formula, system, functional, remark, ¹¹⁵In NMR quadrupolar coupling parameter C_Q [MHz], electric field gradient asymmetry parameter
amorphous InGaZnO4 (cooled at 3 K/ps), "In atom (bonded to 5 O; 3.66 Å from the defect) at interstitial H (charge +1; as a hydroxyl; nearest metals Zn at 2.3 Å, Ga at 2.4 Å, Zn at 2.4 Å, In at 2.6 Å and Zn at 2.7 Å)", DFT-r2SCAN, "such values missed their lab check, which had only other elements; a learned potential made the glass", 303, 0.50